delafossite copper indium oxide, conduction electrons | r²SCAN with spin–orbit coupling (remark: The undoped crystal's own electrons and holes change the coefficient by 10 μV/K or more up to 10¹⁸ per cm³ at 600 K and up to 10¹⁹ at 900 K, and the second set's often at heavier doping and lower temperature too. Those values hang on the gap, and on giving electrons and holes the same relaxation time. r2SCAN usually makes a gap too narrow. HSE06 gives these bands a gap of 1.68 eV) | thermoelectric power at 900 K and a carrier density of 1e+18 cm⁻³: -231 μV K⁻¹ | thermoelectric power at 900 K and a carrier density of 1e+19 cm⁻³: -292 μV K⁻¹ | thermoelectric power at 900 K and a carrier density of 1e+20 cm⁻³: -168 μV K⁻¹
orthorhombic barium orthosilicate, free holes | HSE06 with spin–orbit coupling | thermoelectric power at 900 K and a carrier density of 1e+18 cm⁻³: 836 μV K⁻¹ | thermoelectric power at 900 K and a carrier density of 1e+19 cm⁻³: 637 μV K⁻¹ | thermoelectric power at 900 K and a carrier density of 1e+20 cm⁻³: 439 μV K⁻¹ | thermoelectric power at 900 K and a carrier density of 1e+21 cm⁻³: 239 μV K⁻¹
gallium tantalate (GaTaO4) (Cmmm), conduction electrons | r²SCAN with spin–orbit coupling | thermoelectric power at 900 K and a carrier density of 1e+18 cm⁻³: -627 μV K⁻¹ | thermoelectric power at 900 K and a carrier density of 1e+19 cm⁻³: -430 μV K⁻¹ | thermoelectric power at 900 K and a carrier density of 1e+20 cm⁻³: -242 μV K⁻¹ | thermoelectric power at 900 K and a carrier density of 1e+21 cm⁻³: -110 μV K⁻¹
Y4N2Se2S (C2/m), conduction electrons | HSE06 with spin–orbit coupling | thermoelectric power at 900 K and a carrier density of 1e+18 cm⁻³: -673 μV K⁻¹ | thermoelectric power at 900 K and a carrier density of 1e+19 cm⁻³: -475 μV K⁻¹ | thermoelectric power at 900 K and a carrier density of 1e+20 cm⁻³: -276 μV K⁻¹ | thermoelectric power at 900 K and a carrier density of 1e+21 cm⁻³: -80 μV K⁻¹
α-iodic acid, free holes | HSE06 with spin–orbit coupling | thermoelectric power at 900 K and a carrier density of 1e+18 cm⁻³: 781 μV K⁻¹ | thermoelectric power at 900 K and a carrier density of 1e+19 cm⁻³: 583 μV K⁻¹ | thermoelectric power at 900 K and a carrier density of 1e+20 cm⁻³: 385 μV K⁻¹ | thermoelectric power at 900 K and a carrier density of 1e+21 cm⁻³: 194 μV K⁻¹
Ca6Ge2O (Fm-3m), holes | r²SCAN with spin–orbit coupling (remark: The undoped crystal's own electrons and holes change the coefficient by 10 μV/K or more up to 10¹⁹ per cm³ at 600 K and up to 10²⁰ at 900 K, and the second set's often at heavier doping and lower temperature too. Those values, of which some even have their sign reversed, hang on the gap, and on giving electrons and holes the same relaxation time. r2SCAN usually makes a gap too narrow. HSE06 gives these bands a gap of 0.79 eV) | thermoelectric power at 900 K and a carrier density of 1e+18 cm⁻³: -259 μV K⁻¹ | thermoelectric power at 900 K and a carrier density of 1e+19 cm⁻³: -189 μV K⁻¹ | thermoelectric power at 900 K and a carrier density of 1e+20 cm⁻³: 334 μV K⁻¹ | thermoelectric power at 900 K and a carrier density of 1e+21 cm⁻³: 220 μV K⁻¹
Te4O9 (R-3), electrons | r²SCAN with spin–orbit coupling | thermoelectric power at 900 K and a carrier density of 1e+18 cm⁻³: -656 μV K⁻¹ | thermoelectric power at 900 K and a carrier density of 1e+19 cm⁻³: -458 μV K⁻¹ | thermoelectric power at 900 K and a carrier density of 1e+20 cm⁻³: -263 μV K⁻¹ | thermoelectric power at 900 K and a carrier density of 1e+21 cm⁻³: -86 μV K⁻¹
U2SiO8·2H2O (Fddd), electrons | r²SCAN with spin–orbit coupling (remark: The electrons are so heavy that they may hop rather than move in bands, which the calculation assumes) | thermoelectric power at 900 K and a carrier density of 1e+18 cm⁻³: -858 μV K⁻¹ | thermoelectric power at 900 K and a carrier density of 1e+19 cm⁻³: -660 μV K⁻¹ | thermoelectric power at 900 K and a carrier density of 1e+20 cm⁻³: -461 μV K⁻¹ | thermoelectric power at 900 K and a carrier density of 1e+21 cm⁻³: -261 μV K⁻¹